Computed values

| formula | case | theory | remark | result |
|---|---|---|---|---|
| a-Al2O3 | reaction Al-O + HCl → Al-Cl + H-O of one molecule with one Al-O bond, one bond chosen as representative, 1.83 Å long, coordination 5 O at the attacked Al and 3 Al at the leaving O, angles to the bond at that O 98° and 107° | r²SCAN+rVV10 | this method missed its lab check on reaction energies; a learned potential made the glass; other bonds change too; the search is unsure in glasses with a metal; the molecule falls apart with no barrier; the attacked bond doesn't fully break | free energy change of the reaction at 25 °C with every gaseous species at 1 bar 4.21 eV; free energy change of the reaction at 400 °C with every gaseous species at 1 bar 4.83 eV; free energy change of the reaction at 900 °C with every gaseous species at 1 bar 5.62 eV |
| porous organosilicate glass (SiCOH) with two methyl groups to three Si (modelled as Si27C18O45H54) | reaction Si-O + HBr → Si-Br + H-O of one molecule with one Si-O bond, at one 1.61 Å bond picked as typical, with the attacked Si bonded to 4 O, and the leaving O to 2 Si at an angle of 143° to the bond | r²SCAN+rVV10 | this method missed its lab check on reaction energies; the glass is a bond-switching model | free energy change of the reaction at 25 °C with every gaseous species at 1 bar 0.99 eV; free energy change of the reaction at 400 °C with every gaseous species at 1 bar 1.54 eV; free energy change of the reaction at 900 °C with every gaseous species at 1 bar 2.22 eV |
| a-SiCN:H with 39 at.% H (modeled as Si36N22C28H54) | reaction Si-CH3 + HCl → Si-Cl + CH4 of one molecule with one Si-CH3 bond, a single 1.87 Å bond, picked for its low TS energy, between the attacked Si (bound to 1 N, 3 C) and the leaving C (bound to 3 H, 1 Si, angles to the bond 111°, 111°, 112°) | r²SCAN+rVV10 | this method missed its lab check on reaction energies; the glass is a bond-switching model | Gibbs free energy of reaction at 25 °C with the byproduct released to the gas phase and each gas at 1 bar -1.21 eV; Gibbs free energy of reaction at 400 °C with the byproduct released to the gas phase and each gas at 1 bar -1.17 eV; Gibbs free energy of reaction at 900 °C with the byproduct released to the gas phase and each gas at 1 bar -1.08 eV |
| a-Hf2Si2O5N2 | reaction Si-O + H2O → Si-OH + H-O of one molecule with one Si-O bond, Si bonded to 3 O and 1 N is attacked and O bonded to 1 Si and 2 Hf leaves, its back bonds at 90° and 138° to the one 1.64 Å bond chosen for a low TS | r²SCAN+rVV10 | this method missed its lab check on reaction energies; a learned potential made the glass; other bonds change too; the search is unsure in glasses with a metal; the attacked bond doesn't fully break | free energy change of the reaction at 25 °C with every gaseous species at 1 bar 0.06 eV; free energy change of the reaction at 400 °C with every gaseous species at 1 bar 0.67 eV; free energy change of the reaction at 900 °C with every gaseous species at 1 bar 1.44 eV |